DFT-HSE06 run on ordered Ge2.5Si4.5C (Pmm2), As replacing Ge (As_Ge) (next to 1 C), 1 out of 20 finished: N(E) within ~0.4 eV of EF = 0.081 states/eV per atom